Simulation summary

solution-phase reaction H2O + Sb(OH)2(OSb(OH)2) → Sb(OH)3 + Sb(OH)3 (solvent: water), undissociated solutes at 1 mol L⁻¹ in pure water, no explicit solvent molecules / LC-ωPBE-D3(BJ)/SMD//B3LYP-D4 (remark: checked against only a few measurements) / free-energy change ΔG from reactants to products at 25 °C -0.3 kJ mol⁻¹
CH3COOH + Si(OH)3(NH2) = Si(OH)3(OC(O)(CH3)) + NH3 (aqueous, forward reaction), undissociated solutes at 1 mol L⁻¹ in pure water, no explicit solvent molecules / ωB97M-V/C-PCM//B3LYP-D4 (remark: checked against only a few measurements) / free-energy change ΔG from reactants to products at 25 °C -26.8 kJ mol⁻¹
reaction H2O2 + Si(OH)(SiH3)3 → H2O + Si(OH)(SiH3)2(OSiH3) in aqueous solution, undissociated solutes at 1 mol L⁻¹ in pure water, no explicit solvent molecules / r²SCAN-D4/SMD//B3LYP-D4 (remark: checked against only a few measurements) / free-energy change ΔG from reactants to products at 25 °C -503.6 kJ mol⁻¹
reaction HF + SiF(GeH3)3 → SiF2(GeH3)2 + GeH4 in aqueous solution, undissociated solutes at 1 mol L⁻¹ in pure water, no explicit solvent molecules / LC-ωPBE-D3(BJ)/SMD//B3LYP-D4 (remark: checked against only a few measurements; the continuum hydrates HF too weakly) / free-energy change ΔG from reactants to products at 25 °C -105.8 kJ mol⁻¹
reaction SiF(CH3)2(OSiH3) + H2O → SiF(OH)(CH3)2 + SiH3(OH) in aqueous solution, undissociated solutes at 1 mol L⁻¹ in pure water, no explicit solvent molecules / LC-ωPBE-D3(BJ)/SMD//B3LYP-D4 (remark: checked against only a few measurements) / free-energy change ΔG from reactants to products at 25 °C 7.3 kJ mol⁻¹
the aqueous reaction HF + Y(OH)2(OSi(OH)3)(H2O) → Si(OH)4 + YF(OH)2(H2O), undissociated molecules at 1 mol/L in pure water, no explicit solvent / ωB97M-V/SMD//B3LYP-D4 (remark: checked against only a few measurements; the continuum hydrates HF too weakly) / free-energy change ΔG from reactants to products at 25 °C -46.4 kJ mol⁻¹ / change in electronic energy on reaction -28.9 kJ mol⁻¹
aqueous reaction H2O + H16Si10 (SMILES [SiH2]1[SiH]2[SiH2][SiH]3[SiH2][SiH]1[SiH2][SiH]([SiH2]2)[SiH2]3) → H16OSi10 (SMILES O[SiH]1[SiH]2[SiH2][SiH]3[SiH2][SiH]([SiH2]2)[SiH2][SiH]1[SiH2]3) + H2, undissociated solutes at 1 mol L⁻¹ in pure water, no explicit solvent molecules / r²SCAN-D4/SMD//B3LYP-D4 (remark: checked against only a few measurements) / free-energy change ΔG from reactants to products at 25 °C -48.2 kJ mol⁻¹
reaction H2O + Si(OH)(OSiH3)2(NHSiH3) → SiH3(NH2) + Si(OH)2(OSiH3)2 in aqueous solution, undissociated solutes at 1 mol L⁻¹ in pure water, no explicit solvent molecules / r²SCAN-D4/SMD//B3LYP-D4 (remark: checked against only a few measurements) / free-energy change ΔG from reactants to products at 25 °C -39.0 kJ mol⁻¹
reaction HF + GeH3(GeH3) → GeH2F(GeH3) + H2 in aqueous solution, undissociated solutes at 1 mol L⁻¹ in pure water, no explicit solvent molecules / ωB97M-V/C-PCM//B3LYP-D4 (remark: checked against only a few measurements) / free-energy change ΔG from reactants to products at 25 °C -27.6 kJ mol⁻¹
reaction CH3C(O)OOH + Si(GeH3)3(OSiH3) → CH3COOH + Si(GeH3)2(OGeH3)(OSiH3) in aqueous solution, undissociated solutes at 1 mol L⁻¹ in pure water, no explicit solvent molecules / PBE0-D3(BJ)/SMD//B3LYP-D4 (remark: checked against only a few measurements) / free-energy change ΔG from reactants to products at 25 °C -425.1 kJ mol⁻¹
the aqueous reaction HF + Ge(OH)3(SGeH3) → GeF(OH)3 + SH(GeH3), undissociated molecules at 1 mol/L in pure water, no explicit solvent / ωB97M-V/SMD//B3LYP-D4 (remark: checked against only a few measurements; the continuum hydrates HF too weakly) / free-energy change ΔG from reactants to products at 25 °C -20.0 kJ mol⁻¹ / change in electronic energy on reaction -3.0 kJ mol⁻¹
reaction SiF3(CH3) + HF → CH4 + SiF4 in aqueous solution, undissociated solutes at 1 mol L⁻¹ in pure water, no explicit solvent molecules / DLPNO-CCSD(T)/CBS//B3LYP-D4 plus ωB97M-V/SMD solvation (remark: checked against only a few measurements; the continuum hydrates HF too weakly) / free-energy change ΔG from reactants to products at 25 °C -99.3 kJ mol⁻¹
the aqueous reaction Si(OH)3(CH3) + NH2OH → CH4 + Si(OH)3(ONH2), undissociated molecules at 1 mol/L in pure water, no explicit solvent / DLPNO-CCSD(T)/CBS//B3LYP-D4 plus ωB97M-V/SMD solvation (remark: checked against only a few measurements) / free-energy change ΔG from reactants to products at 25 °C -87.3 kJ mol⁻¹
reaction HCl + Ti(OH)3(NH2) → NH3 + TiCl(OH)3 in aqueous solution, undissociated solutes at 1 mol L⁻¹ in pure water, no explicit solvent molecules / PBE0-D3(BJ)/SMD//B3LYP-D4 (remark: checked against only a few measurements) / free-energy change ΔG from reactants to products at 25 °C -52.9 kJ mol⁻¹
reaction HF + GeHF3 → GeF4 + H2 in aqueous solution, undissociated solutes at 1 mol L⁻¹ in pure water, no explicit solvent molecules / ωB97M-V/SMD//B3LYP-D4 (remark: checked against only a few measurements; the continuum hydrates HF too weakly) / free-energy change ΔG from reactants to products at 25 °C 13.6 kJ mol⁻¹ / change in electronic energy on reaction 18.1 kJ mol⁻¹
reaction SiH(NH2)3 + H2O2 → Si(OH)(NH2)3 + H2O in aqueous solution, undissociated solutes at 1 mol L⁻¹ in pure water, no explicit solvent molecules / r²SCAN-D4/SMD//B3LYP-D4 (remark: checked against only a few measurements) / free-energy change ΔG from reactants to products at 25 °C -443.5 kJ mol⁻¹